Mg substituting for Al at the Σ3 (111)[1-10] symmetric tilt grain boundary in CsCl-type RuAl, most stable site, one solute atom per 0.62 nm² | r2SCAN | shortest Mg-Ru distance from the solute 2.70 Å | shortest Mg-Al distance from the solute 3.10 Å | Bader charge of the Mg solute 1.59 e | Voronoi volume of the Mg solute 16.3 Å³